We ran transition-state theory with Eckart tunneling on ωB97M-V//ωB97X-D3(BJ) on the gas-phase reaction Hf(CH3)2Cp2 + cyclo[NHSiH2NHSiH2] → Hf(NHSiH2NHSiH2(cyclo[CHCHCHCHCH]))(CH3)2Cp (second reactant: a molecular model of a silazane ring of two Si; surface modeled: silicon nitride) (remark: not checked against measurements; another of the model's groups binds in the highest saddle, which may lie too low; a structure keeps a stray imaginary mode; part of the path wasn't followed, so the barrier may be higher) and found that its base-10 logarithm of the limiting high-pressure rate constant k∞ in cm³ molecule⁻¹ s⁻¹ at 100 °C is -29.3, its base-10 logarithm of the limiting high-pressure rate constant k∞ in cm³ molecule⁻¹ s⁻¹ at 200 °C is -26.6, its base-10 logarithm of the limiting high-pressure rate constant k∞ in cm³ molecule⁻¹ s⁻¹ at 300 °C is -24.8 and its base-10 logarithm of the limiting high-pressure rate constant k∞ in cm³ molecule⁻¹ s⁻¹ at 400 °C is -23.5.

We ran rev-vdW-DF2 on the reaction Al(N(CH3)2)2I* → Al(N(CH3)2)I* + N(CH3)2* on Al-terminated θ-CuAl2(001) (remark: this method missed its lab check) and found that its energy barrier for the surface reaction from the adsorbed initial state is 0.93 eV and its ETS − E(gas-phase reactant) is -1.92 eV.

We ran r2SCAN meta-GGA on an O atom (bonded to 1 Ga and 2 Zn at 1.82 to 1.90 Å) in a-InGaZnO4 (cooling rate 3 K/ps) (quenched structure 2, no defects) (remark: such values missed their lab check; a learned potential made the glass) and found that its ¹⁷O QCC (C_Q) is 3.52 MHz and its asymmetry parameter of the nuclear quadrupole interaction is 0.36.

We ran r²SCAN+rVV10 on (3-aminopropyl)triethoxysilane adsorbed on Ru(0001), with a full layer of H in fcc hollows (coverage 0.63 per nm², reacted: SiC9H24NO3 (with H from the surface, unbound)) (remark: not checked against measurements; other products may be lower) and found that its reactive chemisorption energy, gas-phase reference (negative = exothermic) is -1.42 eV.

We ran ωB97M-V//r²SCAN+rVV10 on imidazole adsorbed on amorphous Si2N2O with 1.7 NH2, 3.4 OH and 3.4 NH per nm² (not dissociated, surface concentration 0.85E14 cm-2) (remark: not checked against measurements; one small patch, and a learned potential made the glass; the surface is metastable, as it has a lower form) and found that its E_ads (negative for stable adsorption) is -0.86 eV.

We ran transition-state theory on PBEsol on Rh/Rh(111), single adatom at a B-type step with alternating Rh and Ni edge atoms (remark: the same calculation in r2SCAN+rVV10 missed its lab check on barriers; functionals disagree on its spin; the added element's arrangement is assumed) and found that its hopping rate per path for step descent at 25 °C is 27 s⁻¹, its hopping rate per path for step descent at 100 °C is 4000 s⁻¹, its hopping rate per path for step descent at 250 °C is 1.2e+06 s⁻¹ and its hopping rate per path for step descent at 400 °C is 2.9e+07 s⁻¹.

We ran dielectric-dependent range-separated hybrid r²SCAN on free-standing InSe monolayer with Cl at the Se site (remark: a shallow level, mostly set by the cell's size; depends on the cell's size; such values missed their lab check) and found that its charge-state transition level (+1/0) referenced to the VBM is 2.41 eV, its charge-state transition level (+1/0) under the CBM is 0.77 eV and its CTL (+1/0) w.r.t. vacuum is -4.54 eV.

We ran r²SCAN+rVV10 on polar orthorhombic (Pca21) HfO2 with Ba on 3.12% of the cation sites and compensating vacancies on 1.56% of the O sites (-1% biaxially strained (111) film, disorder represented by a single Hf31BaO63 SQS, concerted polarization flip along the tetragonal pathway) and found that its V‡ per cation site is 33.46 Å3 and its theoretical VBM–CBM gap (at the transition state) is 4.31 eV.

When a C atom (in C4F5; bonded to 2 C, and to Si of the surface) of reacted hexafluorobutadiene (split into C4F5 (on Si) and F (on Si)) on (2×1)-reconstructed Si(100) surface with one Si–OH and one Si–H per dimer, all Si–OH on the same side of the row (adsorbed at an areal density of 0.85/nm²) is calculated with HSE06 ΔSCF on r²SCAN+rVV10 geometries (remark: its lab check passed, but had no case like this; other products may be lower), the binding energy Eb of the carbon 1s level with respect to the vacuum level of the surface without adsorbates (calibrated to one measured line) is 289.49 eV.

When the reaction Ru(Me-amd)* → Ru* + Me-amd* on Ru/Si-terminated CsCl-type RuSi(110) (Me-amd: N,N'-dimethylacetamidinate) is calculated with rev-vdW-DF2 (remark: this method missed its lab check), the energy barrier for the surface reaction from the adsorbed initial state is 0.66 eV.

We ran ωB97M-V without VV10//ωB97X-D3(BJ) on gaseous Pd(acac) (name: (acetylacetonato)palladium) (remark: not checked against measurements) and found that its isotropic static electronic polarizability is 14.8 Å3.

When tetrakis(dimethylamido)hafnium adsorbed on a full inhibitor layer of methanethiol (bound by MeSH → CH3S* + ½ H2; 6.1 per nm²), less one molecule per cell, on bare Cu(111) (1.48 nm² cell, gas at 10 Pa) is calculated with transition-state theory on r²SCAN+rVV10 (remark: not checked against measurements; the inhibitors move aside, over an unknown barrier; with estimated vibrations), the log₁₀ of the equilibrium fractional surface coverage of the undissociated molecule at 250 °C, reactions excluded is -11.7.

When the reaction Ir(Me-amd)* → Ir(CH3NC(CH3)NCH2)* + H* on Ir(111) (Me-amd: N,N'-dimethylacetamidinate) is calculated with optB88-vdW//rev-vdW-DF2 (remark: this method puts whole depositions too far uphill), the reaction energy with each species adsorbed separately is -0.13 eV.

When vacancies created by randomly removing Ir atoms in IrAl (Pm-3m) (concentration 12% on the iridium sublattice, 6.1 per 100 sites overall, frozen ions, orientationally averaged) is calculated with LDA + Kubo-Greenwood on PBEsol geometries (remark: not checked against measurements; over 15% unsure, as the sampled cells differ; spin-orbit coupling, which is left out, would probably raise it), the ρ_res is 76.9 micro-ohm cm and the residual electrical resistivity normalized by defect concentration is 13 μΩ cm per % of sites.

We ran r²SCAN+rVV10 on a loss peak (mostly the O-H stretch of OH bonded to Hf) in the infrared difference spectrum (after less before, reacting groups only, field normal to the surface, 20 cm-1 line width) of the step OH* + EtSH → SEt* + H2O on hydroxylated m-HfO2(-111) with 2.3 terminal and 2.3 bridging OH groups per nm² (1.3 nm² supercell) (remark: such values missed their lab check in r2SCAN+rVV10; the product may have lower forms) and found that its band position (harmonic approximation) is 3809 cm^-1.

We ran DLPNO-CCSD(T)/CBS//B3LYP-D4 plus ωB97M-V/SMD solvation on the rupture of the Si–N linkage of Si(NH2)F2–NHSiH3 (a molecular model of silicon nitride) on reaction with the F⁻ ion in water (extra explicit waters: 3, etchant: 1 M, mechanism: associative) (remark: this method missed its lab check; the change with temperature is unreliable; ωB97M-V's Si-N barriers are far below those from measured etch rates) and found that its log10 of the per-bond transition state theory rate in s⁻¹ at 80 °C in 1 M etchant is 1.8.